Simulation summary

formula & theory & shortest center-to-ligand Y-S distance [Å] & max. Y-S bond length (central atom to ligand) [Å] & q_IAO of the central Y [e] & Q_Bader of the central Y [e] & interatomic distance between the two central atoms [Å] \\
\hline
gaseous [Y(SH)3]2 & PBE0-D3(BJ) & 2.556 & 2.784 & 1.05 & 2.01 & 3.163 \\